Ni3WO6 [R3]
functional: r²SCAN+U
ρ: 7.33 g/cc

AlGeSe [P6_3mc]
functional: hybrid DFT (HSE06)
calculated smallest valence-to-conduction band separation at the same k-point: 1.43 eV
calculated band gap including spin-orbit coupling: 1.25 eV

ScTa3N6 [Pmn2_1]
functional: DFT (r2SCAN)
E_f: -1.34 eV per atom

Ba2GeO3 [Pnma]
functional: DFT (r2SCAN)
magnetic moment per atom: 0.00 μB per atom

Mo3C2 [Pmn2_1], no spin
functional: DFT (r2SCAN)
E_f: -0.04 eV per atom
experiment: Mo3C2 (phase not stated): formation enthalpy = -64 kJ/mol

Sc2S3 [Fddd]
functional: DFT (r2SCAN)
shear modulus: 42 GPa
elastic modulus: 102 GPa

FeTiO3F [P21]
functional: r²SCAN+U
ρ: 4.38 g/cc
formation energy with respect to competing phases: 11 meV/atom
experiment: FeTiO3F (rutile, P42/mnm): density = 4.39 g/cm³ (X-ray density, X-ray cell)

Bi4As2Se3 [P-3m1]
functional: r²SCAN+D4
E_f: -0.23 eV per atom

Bi2TaO5 [P2_1/c]
functional: r²SCAN+rVV10
E_f: -2.10 eV per atom

CuAl3Te5 [P1]
functional: BEEF-vdW
volume per atom: 31.1 Å3/atom

BiPO4 [P31m]
functional: DFT (r2SCAN)
E_f: -1.79 eV per atom
experiment: BiPO4 (monoclinic, P21/c): formation enthalpy = -1173 kJ/mol

Sr2MnN3 [Cmcm]
functional: DFT (r2SCAN)
max. atomic moment: 1.26 μB
J_s: 0.00 T
magnetic energy difference ΔE = E_other − E_FM (lowest-energy other order): -86 meV per magnetic atom

CaAgF4 [I4/mcm]
functional: hybrid DFT (HSE06)
calculated smallest valence-to-conduction band separation at the same k-point: 3.23 eV
ρ: 4.45 g/cc
formation energy with respect to competing phases: -15 meV/atom

CoPd5Si2 [P21/m]
functional: DFT (r2SCAN)
E_f: -0.47 eV per atom

Gd3O4 [Pmn2_1]
functional: DFT (r2SCAN)
magnetic moment per atom: 0.00 μB per atom

Na2CuNiF6 [P21/c]
functional: DFT (r2SCAN)
E_f: -2.44 eV per atom